First-principles data

1. ligand dissociation step Al[MeC(NiPr)2](C$_{2}$H$_{5}$)* → Al(C$_{2}$H$_{5}$)* + MeC(NiPr)2* on the Al/Co-terminated (110) facet of CoAl, iPr-amd: N,N'-diisopropylacetamidinate: harmonic transition-state theory on rev-vdW-DF2 (remark: this method missed its lab check on barriers) base-10 logarithm of the forward reaction rate constant in s⁻¹ at 200 °C 6.8, base-10 logarithm of the forward reaction rate constant in s⁻¹ at 300 °C 7.5, base-10 logarithm of the forward reaction rate constant in s⁻¹ at 400 °C 8.0, 300 °C reverse rate constant per site at unit coverages, log10(k/s⁻¹) 7.3
2. AlHCl adsorbed on Al$_{3}$Sc(111) exposing both Al and Sc atoms: r2SCAN+rVV10//rev-vdW-DF2 (remark: the same calculation in rev-vdW-DF2 missed its lab check) E$_{f}$ relative to Al(s) and HCl(g) -1.99 eV